Simulation summary

## MnCuGa (P63/mmc), (11-20) surface, 8.2 Å film
r2SCAN results
surface energy γ: 1.4 J m-2